First-principles data

DD-RSH-CAM predicts that antisite Ti on the Ca sublattice in Ti$_2$CaO$_5$ in Pbam (remark: further charges may be stable) has a (2+/+) double donor level below the conduction band of 1.58 eV.